DFT results

DFT-r2SCAN run on Sc₅Bi₄Te (I4/m) finished: V/N = 26.9 Å³/atom
DFT-PBEsol run on Ba₂N₂F (C2/c) finished: density of states N(E) averaged over approximately E_F ± 0.2 eV = 0.383 states/eV per atom, G_VRH = 20.69 GPa, isotropic Young's modulus in the Voigt–Reuss–Hill (VRH) scheme = 53.61 GPa, Voigt-Reuss-Hill Poisson ratio ν_VRH = 0.296, polycrystalline longitudinal sound velocity = 3.574 km s⁻¹, aggregate shear-wave velocity V_S = 1.925 km s⁻¹
DFT-r2SCAN run on Sc₂InN₃(1 0 0) (P4/nmm), t_film = 9.6 Å finished: average distance from each atom to its closest neighbor = 2.167 Å, z_max − z_min of the slab's atomic positions = 8.124 Å, minimum atomic pair distance r_min = 2.101 Å
SevenNet-0 (machine-learned potential) run on SrZnCl₄ (I4₁/a) finished: E_form = -1.90 eV/atom
DFT-PBEsol run on TiGeO₄(1 0 0) (C2/m), t_film = 14.0 Å finished: ionisation energy = 6.21 eV
DFT-r2SCAN run on CoPt₂Ni (Pmm2) finished: E_form = -0.09 eV/atom
optPBE-vdW run on RuIr₂Co(1 1 0) (P4/mmm), t_film = 5.7 Å (remark: doubtful) finished: net magnetic moment μ = 0.30 μB/atom
SevenNet-l3i5 (machine-learned potential) run on ZrPt7Ge2 (Fmmm), Cu substituting for Pt (10-fold site), 1 in 21 finished: substitution energy E_sub = 0.49 eV
AM05 run on TaFeP (Pnma) (remark: doubtful: it includes the strain energy of another functional's geometry) finished: E_form = -1.02 eV/atom
PBEsol+DMFT run on Fe₂Co (P3̄m1) finished: largest paramagnetic-state d-shell local moment at long times = 2.278 μB, maximum equal-time d-shell moment = 2.597 μB
DFT-PBEsol run on Pd₁₂In₃Sb (P4/mmm), neutral Sb-on-In antisite defect (Sb_In) (site 1 of 2), vs. pure elements, 32 atoms/cell finished: E_f = -0.23 eV
HSEsol run on Hg₂PCl₂ (C2/m), Cu atom occupying a Hg lattice site (Cu_Hg) (next to 1 Cl and 1 P), 1 out of 12 finished: calculated highest occupied to lowest unoccupied eigenvalue gap = 1.470 eV, total spin magnetic moment of the cell = 1 μB, highest spin magnetic moment among all atomic sites = 0.587 μB
r²SCAN+D4 run on MgCd₂Cl₆, two-dimensional structure finished: electron affinity χ = 3.50 eV
MS0 run on Ta₂W₅MoN₈ (P1), neutral vacant N site (Va_N) (site 3 of 8), vs. pure elements, 32 atoms/cell (remark: doubtful: it includes the strain energy of another functional's geometry) finished: E_f = -0.35 eV
DFT-HSE06 run on Ni₃Ge₄(0 0 1) (C2/m), t_film = 9.3 Å finished: calculated E_g = 0.00 eV
DFT-r2SCAN run on IrCo₅ (P6̄2m), Zn atom occupying a Co lattice site (Zn_Co) (next to 9 Co and 3 Ir), 1 out of 30 finished: density of states N(E) averaged over approximately E_F ± 0.4 eV = 0.807 states/eV per atom, spin polarization around the Fermi energy = -62.18 %, highest spin magnetic moment among all atomic sites = 1.930 μB
DFT-PBEsol run on Tl2GeSe3 (P-1) finished: calculated largest eigenvalue gap in the neighborhood of the Fermi level = 0.815 eV, calculated highest occupied to lowest unoccupied eigenvalue gap = 0.815 eV [expt.: band gap 1.7 eV (triclinic)]
DFT (LDA) run on L12 Fe₃Ga finished: density of states N(E) averaged over approximately E_F ± 0.4 eV = 0.810 states/eV per atom, spin polarization around the Fermi energy = -17.23 %, highest spin magnetic moment among all atomic sites = 2.282 μB [expt.: Fe3Ga (Fm-3m): ordered moment 2.18 μB (for Fe, 298 K, site D)]
optB88-vdW run on CaLi₄P₂ (C2/m) finished: calculated E_g = 1.15 eV
DFT-r2SCAN run on BaCaZn(1 0 1) (P4/nmm), t_film = 11.1 Å finished: E_surf = 0.58 J m-2
DFT-HSE06 run on CaSnSe₂ (P4/mmm) finished: V/N = 26.8 Å³/atom
vdW-DF-cx run on PtAuAg₂(1 1 0) (Pmm2), t_film = 6.9 Å (remark: doubtful: it includes the strain energy of another functional's geometry) finished: E_surf = 1.47 J m-2
DFT-HSE06 run on La₃Pt₄Zn₄ (C2/m), Cd atom occupying a Zn lattice site (Cd_Zn), 1 out of 12 finished: density of states N(E) averaged over approximately E_F ± 0.4 eV = 0.436 states/eV per atom
BEEF-vdW run on Ti3Fe5RuSi3 (Imm2) finished: G_VRH = 142.4 GPa, isotropic Young's modulus in the Voigt–Reuss–Hill (VRH) scheme = 353.9 GPa, Voigt-Reuss-Hill Poisson ratio ν_VRH = 0.242, polycrystalline longitudinal sound velocity = 7.697 km s⁻¹, aggregate shear-wave velocity V_S = 4.488 km s⁻¹, Θ_D (elastic) = 649.1 K